DFT results

| Crystal | Space group | Functional | Average distance from the Au site to the atoms in its nearest-neighbour shell [Å] |
|---|---|---|---|
| Au9CuAg2 | C2/m | DFT (PBEsol) | 2.854 |